Computed values

- O3 adsorbed on fluorinated anatase TiO2(001), with 4.7 terminal F per nm², coverage 0.78 per nm², intact: r2SCAN+rVV10 (remark: the real surface's reconstruction is left out) shortest O_ads–Ti_surf bond distance 2.54 angstrom, largest change in O-O bond length on adsorption 0.005 angstrom